{"compound": "ordered Li4Sn0.5Ge0.5O4", "space_group": "Amm2, #38", "method": "PBEsol", "mean electron mass [m_e]": 0.58}
{"compound": "Cd4AsSe2I", "space_group": "Ama2, #40", "method": "MACE-MPA-0+D3(BJ) (machine-learned potential)", "volume [Å³/atom]": 31}
{"compound": "Ba3TiO5", "space_group": "P-43m", "method": "r²SCAN", "shear modulus (Hill average) [GPa]": 22.30, "Young's modulus (Hill average) [GPa]": 60.88, "elastic constant C11 [GPa]": 97.21, "elastic constant C12 [GPa]": 64.02, "elastic constant C44 [GPa]": 27.18}
{"compound": "W2Ta5", "space_group": "I4/mmm, #139", "method": "r²SCAN", "density [g/cm³]": 17.34, "mean distance to the nearest neighbour [Å]": 2.813, "lattice constant a [Å]": 3.242, "lattice constant c [Å]": 23.19, "mean distance from the W site to its 8 nearest neighbours [Å]": 2.785}
{"compound": "Cr3Al2B2", "space_group": "Cmmm", "system": "-1% biaxial strain in the (001) plane", "method": "r²SCAN", "remark": "not the ground state", "net moment [μB/atom]": 0.5}
{"compound": "Cu2Au3Ba", "space_group": "P6/mmm, #191", "method": "PBEsol", "remark": "without LO-TO splitting", "top optical phonon [cm-1]": 220}
{"compound": "MoRu5", "space_group": "Cmmm", "system": "at 1.5 GPa", "method": "PBEsol", "reflectance at 589 nm [%]": 71.23, "refractive index at 589 nm": 3.666, "extinction coefficient at 589 nm": 5.403, "refractive index at 193 nm": 0.751, "extinction coefficient at 193 nm": 2.597}
{"compound": "Ga2SrAsPO7", "space_group": "R3, #146", "system": "at the lattice parameters of CaGa2AsPO7", "method": "sX-LDA", "calculated band gap [eV]": 4.7}